Calculated properties

With r2SCAN on r2SCAN+rVV10 geometries, we obtain for the reaction Hf-N + H2 → Hf-H + H-N of one molecule with one Hf-N bond in amorphous Hf2Si2O5N2 (at one 2.46 Å bond picked as typical, with the attacked Hf bonded to 5 O and 3 N, and the leaving N to 1 Si and 3 Hf at angles of 94°, 94° and 127° to the bond) (remark: not checked against measurements; a learned potential made the glass; the search is unsure in glasses with a metal) an insertion energy of the intact molecule from the gas phase to a site beside the bond in the empty glass of 1.13 eV. Calculations on Cu on Si's site in zinc-blende SiGe [F-43m] (an ordered alloy, net spin 1 μB at charge -2 and 0 μB at charge -3) with HISS (remark: from an extrapolated curve; such barriers missed their lab check, and real ones can be far lower) yield a hole capture barrier E_b (classical, CCD, initial charge state q = -3) of 2.14 eV. Calculations on a free-standing (001) film of 6 cation layers cut from antipolar orthorhombic (Pbca) ZrO2 (indexed on a 10.1 × 5.3 × 5.1 Å cell, with 5 H2O taken up on each face per 53 Å² cell) with r2SCAN+rVV10 (remark: this method missed its lab check; the bare film is only metastable) yield an energy of adsorption on the initially bare film, per H₂O (negative when energetically favoured) of -1.587 eV. With hybrid DFT (HSE06), we obtain for one F atom replacing one O atom in amorphous In-Ga-Zn oxide (In:Ga:Zn atomic ratio 2:1:3) (at an O site originally bonded to Ga at 1.86 Å, Zn at 1.99 Å, Zn at 2.07 Å, In at 2.24 Å) (remark: a learned potential made the glass; not checked against measurements; one site in one model) a Fermi level, counted upwards from the conduction band minimum, at which the ion takes two electrons and parts into a neutral O vacancy and a distant ion (charge +1) of 0.07 eV.